First-principles data

According to B3LYP-D4/C-PCM, the second transition state in the aqueous cleavage of the Si-H bond of Si(GeH3)(OH)2-H (a cluster model of SiGe) by F⁻ (3 further explicit waters, etchant at 1 mol/L, associative path; at this point: Si-H breaks) has a distance between the central Si and the leaving H of 2.594 Å and a magnitude of the imaginary vibrational frequency of 146 cm-1.